[r2SCAN] AgNiNb6 (Pm-3, no. 200): calculated electronic band gap = 0.00 eV
[HSE06+D3(BJ)] C22H12N2O2S (P-1, no. 2), at 1 GPa: calculated electronic band gap = 1.39 eV
[HSE06] AuMoZr2 (P4/mmm, no. 123): calculated electronic band gap = 0.00 eV
[GW (G0W0@r²SCAN)] PbZr2SrBa2O9 (P-3m1, no. 164): calculated electronic band gap = 4.55 eV
[SOGGA11] Ga2Zn6Ag3BO12 (I222, no. 23), +1.5% biaxial strain in the (010) plane: calculated electronic band gap = 0.19 eV
[HSE06] Ti4O5 (I4/m, no. 87), +2% biaxial strain in the (001) plane: calculated electronic band gap = 0.00 eV
[HSE06] Ag2BaGeS3Se (P21, no. 4): calculated electronic band gap = 1.59 eV
[r²SCAN+rVV10] ZrTeSe4 (C2/m, no. 12), +3% biaxial strain in the (100) plane: calculated electronic band gap = 0.61 eV